{"formula": "Mn3Ni24Ge5", "sg": "No. 221", "xc": "r2SCAN", "net magnetic moment μ [μB/atom]": 0.63}